Simulation summary

Y2Fe3RuAs2P2 (C2) was studied in DFT-LDA (remark: doubtful: it includes the strain energy of another functional's geometry), where its mixing energy relative to YRu₂AsP and YFe₂AsP in the I4mm structure equals 19.07 meV atom⁻¹. Within DFT-LDA, YFeRuAsP (C2) (remark: doubtful: it includes the strain energy of another functional's geometry) is found to have a mixing energy relative to YRu₂AsP and YFe₂AsP in the I4mm structure of 41.77 meV atom⁻¹.